A C atom (bonded to 3 H and C; one of 2 alike) of intact adsorbed iPrOH on clean NiSi(010) slab (Miller indices referred to the Pnma cell with b shortest) (surface concentration Γ = 0.89 nm⁻²) was studied in r2SCAN on r2SCAN+rVV10 geometries (remark: the thin slab distorts; the surface is metastable, as it has a lower form), where its ground-state q_Bader(C) equals 0.05 e and its initial-state C 1s CLS range over like atoms (max − min) equals 0.16 eV.